Formula & Space group & Case & Functional & Remark & Result \\
\hline
Mg$_{2}$LaZn$_{2}$Sn$_{2}$ intermetallic & #166 & - & MACE-MPA-0 (machine-learned potential) & - & elastic constant C44 20.83 GPa; Poisson's ratio (Hill average) 0.403; longitudinal speed of sound in a polycrystal 3.389 km/s; transverse speed of sound in a polycrystal 1.368 km/s; elastic Debye temperature 162.1 K \\
Y$_{8}$Si$_{3}$Te$_{3}$Se & #166 & neutral Se self-interstitial (Se$_\text{i}$), 30-atom cell, from the pure elements & SevenNet-0 (machine-learned potential) & - & defect formation energy -4.53 eV \\
Ir4ZnSn7 & Immm & close pair & r2SCAN+SOC & doubtful: it includes the strain energy of another functional's geometry & interaction energy of the pair (negative for attraction) 0.171 eV \\
Y2CoAl & P4/mmm & Zn substituting for Al, 1 in 8 & GGA-PBEsol & doubtful & net spin moment of the cell 4.474 μB \\
ordered SrSn$_{0.75}$Ge$_{0.25}$ & #25 & - & r²SCAN & - & volume 33.4 Å³/atom \\
WMo2AlN4 & P3m1 & (11-20) surface, 5.9 Å film & HSE06 & - & calculated band gap 0.50 eV \\
Ni$_{3}$Pt intermetallic & #194 & - & r²SCAN & - & density of states within about 0.4 eV of the Fermi level 1.136 states/eV per atom; spin polarisation near the Fermi level -73.01 %; shear modulus (Hill average) 77.90 GPa; Young's modulus (Hill average) 207.2 GPa; elastic constant C11 330.2 GPa; elastic constant C12 154.7 GPa \\
lanthanum copper silicide La$_{2}$CuSi & #160 & (11$\bar{2}$0) face, 8.4 Å film & r²SCAN & - & calculated band gap 0.00 eV \\
molybdenum sulfide Mo$_{3}$S$_{4}$ & #148 & Nb incorporated on the Mo sublattice (Nb$_\text{Mo}$), 1 in 12 & HSE06 & doubtful: it includes the strain energy of another functional's geometry & substitution energy -0.84 eV \\
fluorite PuO$_{2}$ & - & F incorporated on the O sublattice (F$_\text{O}$), 1 in 16 & r²SCAN & doubtful: it includes the strain energy of another functional's geometry & substitution energy -0.74 eV \\
copper manganese selenide Cu$_{4}$MnSe$_{4}$ & #121 & neutral Mn vacancy (V$_\text{Mn}$), 36-atom cell & GGA-PBEsol & - & density of states within about 0.4 eV of the Fermi level 0.529 states/eV per atom; spin polarisation near the Fermi level 33.94 %; net spin moment of the cell 8.293 μB; largest spin moment on one atom 3.220 μB \\
barium strontium lutetium oxide Ba$_{2}$SrLu$_{4}$O$_{9}$ & #146 & - & r²SCAN & - & mean electron mass 0.45 m_e \\